Simulation summary

CuIn2Sn2 (C2/c) by vdW-DF3-opt2 (remark: doubtful: it includes the strain energy of another functional's geometry) -> formation energy 0.0 eV per atom
Hf4CN3 (P-3m1), (10-10) surface, 13.6 Å film by rev-vdW-DF2 -> work function 3.7 eV